Computed values

Q: What does TM give for the Ba_Rb defect (6-fold site) in Rb3RhH6 in Fm-3m (1 in every 12 substituted) (remark: doubtful)?
A: The net spin moment of the cell is 0.333 μB and the largest spin moment on one atom is 0.043 μB.

Q: What does PBEsol give for Ru substituting for Fe in BaFe2B2O7 in R32 (1 in 6) (remark: not the ground state)?
A: The net spin moment of the cell is 24 μB and the largest spin moment on one atom is 3.692 μB.

Q: What does HSE06 give for Fe substituting for Zn in Sc4ZnN3 in P63/mmc (25% Fe) (remark: doubtful)?
A: The net spin moment of the cell is 2.043 μB.

Q: What does r²SCAN give for the O_N defect (site 2 of 4) in SnSi2N4 in Cc (1 in every 16 substituted)?
A: The net spin moment of the cell is 0.999 μB and the largest spin moment on one atom is 0.289 μB.

Q: What does MS-B86bl give for the Mo_Ta defect in Ca2LaTaO6 in R-3 (1 in every 7 substituted)?
A: The net spin moment of the cell is 0.999 μB and the largest spin moment on one atom is 0.747 μB.

Q: What does PBEsol+SOC give for the Mn_Mo defect in molybdite (MoO3) (dopant: Mn, 25%)?
A: The net spin moment of the cell is 0.991 μB, the largest spin moment on one atom is 0.811 μB and the largest orbital moment on one atom, in size is 0.024 μB.

Q: What does HSE06 give for the Fe_Pt defect (next to 3 Pt and 3 Te) in mitrofanovite Pt3Te4 (1 in every 12 substituted)?
A: The net spin moment of the cell is 3.047 μB and the largest spin moment on one atom is 3.328 μB.

Task: estimate the LDA result for the Sb_Ti defect (site 3 of 3) in PbTi3O7 in P21/m (1 in every 12 substituted).
Answer: net spin moment of the cell 0.963 μB and largest spin moment on one atom 0.154 μB

Q: What does PBEsol give for the Fe_Cu defect in Cu2HgSiS4 in Pmn21 (1 in every 8 substituted)?
A: The net spin moment of the cell is 3.074 μB and the largest spin moment on one atom is 2.519 μB.

Q: What does rSCAN give for the Ti_Sr[0] defect (site 2 of 4) in Ba3Sr5Ti8O24 in P4/mmm (simulation box of 40 atoms)?
A: The net spin moment of the cell is 2 μB and the largest spin moment on one atom is 1.661 μB.

Task: estimate the r²SCAN result for the V_O[0] defect (next to 1 Nb) in La2NbO5 in I4/m (simulation box of 32 atoms) (remark: doubtful).
Answer: net spin moment of the cell 0.500 μB and largest spin moment on one atom 0.122 μB

Q: What does MS0 give for Au substituting for Pt in TiCoPtAl in R3m (1 in 8) (remark: doubtful)?
A: The net spin moment of the cell is 0.432 μB and the largest spin moment on one atom is 1.655 μB.

Q: What does r²SCAN give for the F_O defect (site 1 of 2) in Na5PuO6 in C2/m (1 in every 18 substituted)?
A: The net spin moment of the cell is 4 μB and the largest spin moment on one atom is 2.418 μB.

Q: What does TM give for the V_As[0] defect (site 2 of 4) in InGaPAs in R3m (simulation box of 48 atoms) (remark: doubtful: the moment doesn't fit the electron count, so bands are partly filled on this k-mesh)?
A: The net spin moment of the cell is 0.750 μB and the largest spin moment on one atom is 0.083 μB.

Q: What does LDA give for a neutral Cs vacancy (10-fold site) in Cs3CdBr5 in I4/mcm (36-atom cell)?
A: The net spin moment of the cell is 0.967 μB and the largest spin moment on one atom is 0.123 μB.

Task: estimate the r²SCAN result for a neutral Zn vacancy (next to 3 S and 1 Se) in CdZn3S3Se in Pma2 (32-atom cell) (remark: doubtful: the moment doesn't fit the electron count, so bands are partly filled on this k-mesh).
Answer: net spin moment of the cell 0.894 μB and largest spin moment on one atom 0.234 μB

Q: What does PBEsol give for the V_Sr[0] defect in Sr6PdNi in P-31c (simulation box of 32 atoms) (remark: doubtful)?
A: The net spin moment of the cell is 0.315 μB and the largest spin moment on one atom is 0.006 μB.

Q: What does PBEsol give for the As_O defect in Hf2N2O in I4/mmm (1 in every 5 substituted)?
A: The net spin moment of the cell is 1 μB and the largest spin moment on one atom is 0.324 μB.

Q: What does r²SCAN give for the Al_i[0] defect in Ba3AlN3 in P63/m (simulation box of 42 atoms)?
A: The net spin moment of the cell is 1 μB and the largest spin moment on one atom is 0.085 μB.

Task: estimate the r²SCAN result for the Se_Cu defect (site 1 of 3) in Cu3Mo2O9 in P-1 (1 in every 6 substituted) (remark: doubtful).
Answer: net spin moment of the cell 3 μB

Task: estimate the rev-vdW-DF2 result for the P_Se defect (site 4 of 4) in SnSSe in P3m1 (dopant: P, 8.33%) (remark: doubtful: the moment doesn't fit the electron count, so bands are partly filled on this k-mesh).
Answer: net spin moment of the cell 0.745 μB and largest spin moment on one atom 0.101 μB

Q: What does WC give for the V_Ca[0] defect (4-fold site) in Ca3NbN3 in Cmcm (simulation box of 28 atoms) (remark: doubtful: the moment doesn't fit the electron count, so bands are partly filled on this k-mesh)?
A: The net spin moment of the cell is 0.666 μB and the largest spin moment on one atom is 0.114 μB.

Q: What does AM05 give for the Sr_Zr defect in Ruddlesden-Popper Ba2ZrO4 (1 in every 5 substituted)?
A: The net spin moment of the cell is 1.969 μB and the largest spin moment on one atom is 0.330 μB.

Task: estimate the HSE06 result for the Sb_Te defect in Ba2OTe in P4/nmm (dopant: Sb, 25%).
Answer: net spin moment of the cell 1 μB